DFT results

Q: What does r2SCAN meta-GGA give for TiTa3In2C2 [P3m1]?
A: The ε_2 at 3 eV excluding the intraband (Drude) term is 19 and the ε_2 at 5 eV excluding the intraband (Drude) term is 14.

Q: What does r2SCAN meta-GGA give for tetragonal RhPt3 [P4/mmm]?
A: The NN Rh–Pt separation is 2.73 Å and the first-neighbor distance r(Pt–Pt) is 2.76 Å.

Task: estimate the r²SCAN shifted to the HSE06 gap result for Na4UO2(CO3)3 [Cc].
Answer: long-wavelength refractive index 1.66, clamped-ion dielectric permittivity ε(∞) 2.75, index of refraction n for 589 nm light 1.68, double refraction at long wavelengths 0.082, birefringence at a wavelength of 589 nm 0.099 and reciprocal dispersive power 33
In experiments on Na4UO2(CO3)3 (phase not stated), the refractive index is 1.645 (at 589 nm, middle principal value).

Task: estimate the HSE06 hybrid DFT result for monoclinic K3Na(SeO4)2.
Answer: calculated E_g (direct) 5.96 eV and calculated energy gap including spin-orbit interaction 5.96 eV